{"compound": "SnS", "space_group": "Cmc21", "method": "r²SCAN+rVV10", "calculated E_P at the smallest direct gap [eV]": 1.99}
{"compound": "CaTlBi", "space_group": "F-43m, no. 216", "method": "r²SCAN", "magnetic moment per atom [Bohr magnetons per atom]": 0.00}
{"compound": "ordered KMg₀.₅Cd₀.₅P", "space_group": "Ibam, no. 72", "method": "r²SCAN+rVV10 with independent particles and r²SCAN+rVV10's gap", "high-frequency dielectric constant ε_∞ in the independent-particle approximation": 7.10, "spread of the absorption onset energy E_onset between polarisations [eV]": 0.42}
{"compound": "Pt8Si", "space_group": "Cmmm", "method": "r²SCAN", "average volume per atom [Å³ per atom]": 15.4}
{"compound": "K₂Be₂TeS₄", "space_group": "Cmcm, no. 63", "method": "r²SCAN+rVV10", "static dielectric constant κ": 14.8}
{"compound": "Ba₆HfTi₅O₁₈", "space_group": "Amm2, no. 38", "method": "HSE06", "calculated band gap [eV]": 3.90}
{"compound": "Si(OH)F3", "space_group": "Pc", "method": "HSE06", "calculated direct gap E_g^dir [eV]": 9.63}
{"compound": "K₂PbSnO₃", "space_group": "R3m, no. 160", "method": "r²SCAN", "density [g cm⁻³]": 4.88, "decomposition energy ΔE_d (compound minus competing phases) [meV atom⁻¹]": 43, "energy of cohesion [eV per atom]": 3.81}